Computed values

gaseous Pd(OH)(dmap), name: (1-dimethylamino-2-propoxo)(hydroxo)palladium | r2SCAN-D4//ωB97X-D3(BJ) (remark: not checked against measurements) | vertical ionization energy: 7.37 eV | VEA: 0.83 eV | adiabatic electron affinity (AEA): 1.37 eV | anion VDE: 1.83 eV
gaseous ReBr5, name: rhenium pentabromide | CCSD(T)//ωB97X-D3(BJ) (remark: not checked against measurements) | vertical ionization energy: 8.82 eV | adiabatic ionization energy (AIE): 8.89 eV | VEA: 3.35 eV | adiabatic electron affinity (AEA): 3.95 eV | anion VDE: 4.31 eV
gaseous V(SMe)4, name: tetrakis(methanethiolato)vanadium | PBE0-D3(BJ)//ωB97X-D3(BJ) (remark: not checked against measurements; the double hybrid and the other functionals disagree) | vertical ionization energy: 7.81 eV | adiabatic ionization energy (AIE): 7.40 eV
gaseous NiCl2(tmeda), name: dichloro(tetramethylethylenediamine)nickel | ωB97M-V//ωB97X-D3(BJ) (remark: not checked against measurements) | vertical ionization energy: 8.83 eV | VEA: 0.51 eV | AEA (anion rearranges): 1.02 eV | VDE (rearranged anion): 2.18 eV
gaseous InF3(NCMe), name: (acetonitrile)trifluoroindium | CCSD(T)//ωB97X-D3(BJ) (remark: not checked against measurements) | vertical ionization energy: 12.91 eV | adiabatic ionization energy (AIE): 11.68 eV | VEA: 0.30 eV | adiabatic electron affinity EA_ad (anion fragments into a weakly bound complex): 1.90 eV | vertical detachment energy (VDE) of the anion as a loosely bound fragment complex: 4.24 eV
gaseous Nb(iPr)Cl4, name: tetrachloro(isopropyl)niobium | B2GP-PLYP-D3(BJ)//ωB97X-D3(BJ) (remark: not checked against measurements) | vertical ionization energy: 9.69 eV | adiabatic ionization energy (AIE): 8.35 eV | VEA: 2.22 eV | adiabatic electron affinity (AEA): 2.59 eV | anion VDE: 2.82 eV
gaseous Fe(CO)3(thf), name: tricarbonyl(tetrahydrofuran)iron | PBE0-D3(BJ)//ωB97X-D3(BJ) (remark: not checked against measurements) | vertical ionization energy: 6.90 eV | VEA: 0.21 eV | adiabatic electron affinity (AEA): 0.77 eV | anion VDE: 1.32 eV
gaseous Nb(SiMe3)F4, name: tetrafluoro(trimethylsilyl)niobium | PBE0-D3(BJ)//ωB97X-D3(BJ) (remark: not checked against measurements) | vertical ionization energy: 9.11 eV | adiabatic ionisation energy to the rearranged cation: 7.13 eV | VEA: 0.91 eV | adiabatic electron affinity (AEA): 1.71 eV | anion VDE: 2.37 eV
gaseous Cu(acac)(PMe3), name: (acetylacetonato)(trimethylphosphine)copper | B2GP-PLYP-D3(BJ)//ωB97X-D3(BJ) (remark: not checked against measurements; the double hybrid and the other functionals disagree) | vertical ionization energy: 8.11 eV | adiabatic ionization energy (AIE): 7.31 eV
gaseous Mo(CO)5(thf), name: pentacarbonyl(tetrahydrofuran)molybdenum | ωB97M-V//ωB97X-D3(BJ) (remark: not checked against measurements) | vertical ionization energy: 7.25 eV | VEA: 0.19 eV | adiabatic electron affinity EA_ad (anion fragments into a weakly bound complex): 0.96 eV | vertical detachment energy (VDE) of the anion as a loosely bound fragment complex: 2.17 eV
gaseous As(NEtMe)2(OH), name: bis(ethylmethylamino)(hydroxy)arsine | B2GP-PLYP-D3(BJ)//ωB97X-D3(BJ) (remark: not checked against measurements) | vertical ionization energy: 7.97 eV | adiabatic ionization energy (AIE): 7.30 eV
gaseous Cr(CO)5(SMe2), name: pentacarbonyl(dimethyl sulfide)chromium | ωB97M-V//ωB97X-D3(BJ) (remark: not checked against measurements; the double hybrid and the other functionals disagree) | vertical ionization energy: 7.28 eV